DFT results

According to r2SCAN meta-GGA, Ru2Sc2Y3 in C2/m has a G-modulus of 23.2 GPa, a Young's modulus of 61.9 GPa, a negative ratio of transverse to axial strain of 0.33, a density of 5.54 g/cm^3, a hydrostatic bulk modulus of 60.7 GPa and a universal elastic anisotropy index of 1.4.
At the r2SCAN+U level, GdCu3Mn4O12 in Im-3 shows a G-modulus of 108 GPa, a Young's modulus of 277 GPa, a negative ratio of transverse to axial strain of 0.29, a density of 6.56 g/cm^3, a hydrostatic bulk modulus of 218 GPa and a universal elastic anisotropy index of 0.01.
At the r2SCAN meta-GGA level, BaSbO2Cl in Cmcm shows a G-modulus of 23.3 GPa, a Young's modulus of 60.2 GPa, a negative ratio of transverse to axial strain of 0.29, a density of 5.15 g/cm^3, a hydrostatic bulk modulus of 42.7 GPa and a universal elastic anisotropy index of 2.3.
According to r2SCAN meta-GGA, Sc2AuSi2 in P4/mbm has a G-modulus of 70.7 GPa, a Young's modulus of 177 GPa, a negative ratio of transverse to axial strain of 0.25, a density of 6.54 g/cm^3, a hydrostatic bulk modulus of 118 GPa and a universal elastic anisotropy index of 0.27.